Calculated properties

| crystal | system | method | remark | energy of reaction with all species adsorbed separately [eV] |
|---|---|---|---|---|
| CH3CH2OH* → CH2CH2OH* + H* on Ir(111) precovered with 2.9 CH2CHCH2/nm² | A = 1.03 nm² | optB88-vdW//rev-vdW-DF2 | not checked against measurements | 0.08 |
| surface reaction CH3OH_ads → CH3O_ads + H_ads on Rh(211) with 5.6 × 10¹⁴ cm⁻² of preadsorbed Cl | A = 1.07 nm² | r2SCAN+rVV10//rev-vdW-DF2 | not checked against measurements; the slab's lower magnetic state isn't used | 0.34 |